## Sr-Hf-Cu-Al compound SrHfCu₄Al₂ in P6̄m2, #187
DFT (r2SCAN) results
bare plasma frequency ω_pl: 3.80 eV
v_F,rms: 4.98 ×10⁵ m/s
ρ_0 × λ: 19.3 ×10⁻¹⁶ Ω m²
minimum plasma frequency: 1.91 eV
largest intraband plasma frequency: 4.45 eV
figure of merit ρλ along the optimal transport axis: 14.4 ×10⁻¹⁶ Ω m²